According to r²SCAN+rVV10, a tetragonal LaOBr(001)/cubic Nb(110) junction (remark: an idealized interface; this method failed its lab check) has a reciprocal of the frozen-ion interface capacitance per unit area of -3.2 m²/F and a frozen-ion interfacial contribution to the equivalent oxide thickness of -1.1 Å.

At the r²SCAN+rVV10 level, an orthorhombic Si₂N₂O(010)/cubic Au(111) junction (remark: an idealized interface; this method failed its lab check) shows a reciprocal of the frozen-ion interface capacitance per unit area of -3.1 m²/F and a frozen-ion interfacial contribution to the equivalent oxide thickness of -1.1 Å.

At the r²SCAN+rVV10 level, a TiO₂(101) [P4₂/mnm]/hexagonal Ru(0001) junction (remark: carriers leaked into the film; an idealized interface; this method failed its lab check) shows a reciprocal of the frozen-ion interface capacitance per unit area of -2.3 m²/F and a frozen-ion interfacial contribution to the equivalent oxide thickness of -0.8 Å.

According to r²SCAN+rVV10, a tetragonal LaOCl(001)/cubic Ni(110) junction (remark: an idealized interface; this method failed its lab check) has a reciprocal of the frozen-ion interface capacitance per unit area of -1.3 m²/F and a frozen-ion interfacial contribution to the equivalent oxide thickness of -0.4 Å.

At the r²SCAN+rVV10 level, an orthorhombic ScAlN₂(100)/cubic Au(111) junction (remark: carriers leaked into the film; an idealized interface; this method failed its lab check) shows a reciprocal of the frozen-ion interface capacitance per unit area of -0.7 m²/F and a frozen-ion interfacial contribution to the equivalent oxide thickness of -0.3 Å.

According to r²SCAN+rVV10, Pnma LaScO3(001) on Fm-3m Ag(110) (remark: an idealized interface; this method failed its lab check) has a reciprocal of the frozen-ion interface capacitance per unit area of 2.2 m²/F and a frozen-ion interfacial contribution to the equivalent oxide thickness of 0.8 Å.

According to r²SCAN+rVV10, a tetragonal LaOF(101)/hexagonal Co(101̄0) junction (remark: an idealized interface; this method failed its lab check) has a reciprocal of the frozen-ion interface capacitance per unit area of -0.9 m²/F and a frozen-ion interfacial contribution to the equivalent oxide thickness of -0.3 Å.

According to r²SCAN+rVV10, a hexagonal BeO(101̄0)/cubic Rh(100) junction (remark: an idealized interface; this method failed its lab check) has a reciprocal of the frozen-ion interface capacitance per unit area of -0.8 m²/F and a frozen-ion interfacial contribution to the equivalent oxide thickness of -0.3 Å.

At the r²SCAN+rVV10 level, Pm-3m LaAlO3(110), distorted by relaxation, on Fm-3m Pt(110) (remark: an idealized interface; this method failed its lab check) shows a reciprocal of the frozen-ion interface capacitance per unit area of 0.4 m²/F and a frozen-ion interfacial contribution to the equivalent oxide thickness of 0.1 Å.

At the r²SCAN+rVV10 level, epitaxial HfO2 on Si(001), with 2 added O atoms (remark: an idealized interface; not checked against measurements) shows a reciprocal of the frozen-ion interface capacitance per unit area of 6.4 m²/F and a frozen-ion interfacial contribution to the equivalent oxide thickness of 2.2 Å.

According to r²SCAN+rVV10, a tetragonal LaOCl(001)/cubic Al(100) junction (remark: an idealized interface; this method failed its lab check) has a reciprocal of the frozen-ion interface capacitance per unit area of 4.1 m²/F and a frozen-ion interfacial contribution to the equivalent oxide thickness of 1.4 Å.

According to r²SCAN+rVV10, a tetragonal Zr₃GeO₈(101)/cubic Ag(111) junction (remark: an idealized interface; this method failed its lab check) has a reciprocal of the frozen-ion interface capacitance per unit area of 1.6 m²/F and a frozen-ion interfacial contribution to the equivalent oxide thickness of 0.5 Å.

According to r²SCAN+rVV10, a cubic La₂Hf₂O₇(110)/cubic Pt(110) junction (remark: an idealized interface; this method failed its lab check) has a reciprocal of the frozen-ion interface capacitance per unit area of 3.5 m²/F and a frozen-ion interfacial contribution to the equivalent oxide thickness of 1.2 Å.

At the r²SCAN+rVV10 level, a monoclinic La₂Si₂O₇(001)/cubic Fe(100) junction (remark: carriers leaked into the film; an idealized interface; this method failed its lab check) shows a reciprocal of the frozen-ion interface capacitance per unit area of 0.3 m²/F and a frozen-ion interfacial contribution to the equivalent oxide thickness of 0.1 Å.

At the r²SCAN+rVV10 level, a cubic C(100)/cubic Ir(100) junction, which rearranged (remark: an idealized interface; this method failed its lab check) shows a reciprocal of the frozen-ion interface capacitance per unit area of -1.9 m²/F and a frozen-ion interfacial contribution to the equivalent oxide thickness of -0.6 Å.

According to r²SCAN+rVV10, a cubic La₂Zr₂O₇(110)/cubic Mo(110) junction (remark: an idealized interface; this method failed its lab check) has a reciprocal of the frozen-ion interface capacitance per unit area of 2.2 m²/F and a frozen-ion interfacial contribution to the equivalent oxide thickness of 0.8 Å.

According to r²SCAN+rVV10, a trigonal La₂O₃(0001)/cubic VN(100) junction (remark: an idealized interface; this method failed its lab check) has a reciprocal of the frozen-ion interface capacitance per unit area of 0.2 m²/F and a frozen-ion interfacial contribution to the equivalent oxide thickness of 0.1 Å.

According to r²SCAN+rVV10, a rhombohedral Ga₂O₃(0001)/cubic Ag(111) junction (remark: an idealized interface; this method failed its lab check) has a reciprocal of the frozen-ion interface capacitance per unit area of -1.8 m²/F and a frozen-ion interfacial contribution to the equivalent oxide thickness of -0.6 Å.

According to r²SCAN+rVV10, an orthorhombic YF₃(010)/cubic Cu(110) junction (remark: an idealized interface; this method failed its lab check) has a reciprocal of the frozen-ion interface capacitance per unit area of 2.2 m²/F and a frozen-ion interfacial contribution to the equivalent oxide thickness of 0.8 Å.

According to r²SCAN+rVV10, an orthorhombic ZrO₂(110)/cubic Pd(111) junction (remark: an idealized interface; this method failed its lab check) has a reciprocal of the frozen-ion interface capacitance per unit area of -0.2 m²/F and a frozen-ion interfacial contribution to the equivalent oxide thickness of -0.1 Å.

At the r²SCAN+rVV10 level, a trigonal La₂O₃(0001)/ML WSe₂ junction (remark: an idealized interface; this method failed its lab check) shows a reciprocal of the frozen-ion interface capacitance per unit area of 7.6 m²/F and a frozen-ion interfacial contribution to the equivalent oxide thickness of 2.6 Å.

According to r²SCAN+rVV10, an orthorhombic ZrO₂(210)/tetragonal TiAl(101) junction (remark: an idealized interface; this method failed its lab check) has a reciprocal of the frozen-ion interface capacitance per unit area of -1.6 m²/F and a frozen-ion interfacial contribution to the equivalent oxide thickness of -0.5 Å.

According to r²SCAN+rVV10, a monoclinic La₂SiO₅(010)/cubic Mo(100) junction (remark: an idealized interface; this method failed its lab check) has a reciprocal of the frozen-ion interface capacitance per unit area of -1.3 m²/F and a frozen-ion interfacial contribution to the equivalent oxide thickness of -0.4 Å.

According to r²SCAN+rVV10, a cubic CaF₂(111)/graphene junction (remark: an idealized interface; this method failed its lab check) has a reciprocal of the frozen-ion interface capacitance per unit area of 11.2 m²/F and a frozen-ion interfacial contribution to the equivalent oxide thickness of 3.9 Å.

At the r²SCAN+rVV10 level, Fm-3m SrF2(111) on Pm-3m RuAl(111) (remark: an idealized interface; this method failed its lab check) shows a reciprocal of the frozen-ion interface capacitance per unit area of -1.3 m²/F and a frozen-ion interfacial contribution to the equivalent oxide thickness of -0.5 Å.

According to r²SCAN+rVV10, a hexagonal BeO(112̄0)/hexagonal WN(101̄0) junction (remark: an idealized interface; this method failed its lab check) has a reciprocal of the frozen-ion interface capacitance per unit area of 9.8 m²/F and a frozen-ion interfacial contribution to the equivalent oxide thickness of 3.4 Å.

At the r²SCAN+rVV10 level, a cubic MgAl₂O₄(100)/hexagonal WN(101̄2) junction (remark: an idealized interface; this method failed its lab check) shows a reciprocal of the frozen-ion interface capacitance per unit area of 0.7 m²/F and a frozen-ion interfacial contribution to the equivalent oxide thickness of 0.3 Å.

According to r²SCAN+rVV10, a rhombohedral AlF₃(101̄4)/tetragonal TiAl(101) junction (remark: an idealized interface; this method failed its lab check) has a reciprocal of the frozen-ion interface capacitance per unit area of 0.0 m²/F and a frozen-ion interfacial contribution to the equivalent oxide thickness of 0.0 Å.

According to r²SCAN+rVV10, an orthorhombic Si₂N₂O(100)/tetragonal TiAl(101) junction (remark: an idealized interface; this method failed its lab check) has a reciprocal of the frozen-ion interface capacitance per unit area of -3.2 m²/F and a frozen-ion interfacial contribution to the equivalent oxide thickness of -1.1 Å.

At the r²SCAN+rVV10 level, a HfO₂(011) [Pbca]/cubic Pt(111) junction (remark: an idealized interface; this method failed its lab check) shows a reciprocal of the frozen-ion interface capacitance per unit area of 0.8 m²/F and a frozen-ion interfacial contribution to the equivalent oxide thickness of 0.3 Å.

According to r²SCAN+rVV10, an orthorhombic YF₃(010)/cubic Mo(110) junction (remark: an idealized interface; this method failed its lab check) has a reciprocal of the frozen-ion interface capacitance per unit area of -0.5 m²/F and a frozen-ion interfacial contribution to the equivalent oxide thickness of -0.2 Å.

According to r²SCAN+rVV10, a hexagonal BeO(101̄0)/tetragonal IrO₂(101) junction (remark: an idealized interface; this method failed its lab check) has a reciprocal of the frozen-ion interface capacitance per unit area of 1.0 m²/F and a frozen-ion interfacial contribution to the equivalent oxide thickness of 0.3 Å.